Computed values

At the DFT-r2SCAN level, the point defect Sb<sub>Ge</sub> in orthorhombic Sc<sub>4</sub>GeTe<sub>3</sub> in Cmmm (on 1 of 4 sublattice sites) shows a unit-cell edge length a of 8.288 Å, a b of 11.68 Å, a unit-cell edge length c of 4.099 Å, a ⟨d<sub>NN</sub>⟩ (dopant site, 6-fold coordination) of 2.902 Å and a relative change in mean atomic volume of 1.215 %.